{"formula": "Mg2Cd3Zn3O8", "sg": "Pm", "case": "neutral magnesium self-interstitial (Mg_i), 32 atoms/cell", "xc": "GW (G0W0 from r2SCAN)", "computed widest band gap in the vicinity of the Fermi level [eV]": 1.450, "computed energy of the lowest unoccupied state relative to the highest occupied state [eV]": 1.450}